Q: What does DFT-PBE give for the In_Ge defect in diamond-cubic germanium (Fd3̄m) (sublattice concentration 1/32)?
A: The density of states within about 0.4 eV of the Fermi energy is 0.111 states/eV per atom.